Compound  Space group  Case  Theory  Remark  Result
TaVF  Cm  (010) surface, 4.6 Å film  DFT-LDA  -  specific surface energy 1.79 J m⁻²
CuPt-ordered Ga₀.₅Al₀.₅As  -  Asᵢ⁰ center, 28-atom supercell  PW91  doubtful: the moment doesn't fit the electron count, so bands are partly filled on this k-mesh  net spin magnetization integrated over the cell 0.765 Bohr magnetons; largest local magnetic moment (spin contribution) 0.112 Bohr magnetons